Simulation summary

| Compound | Symmetry | Theory | Calculated minimum vertical gap between the valence and conduction bands [eV] | Calculated electronic band gap E_g with SOC included [eV] |
|---|---|---|---|---|
| InF | No. 39 | HSE06 | 2.18 | 1.56 |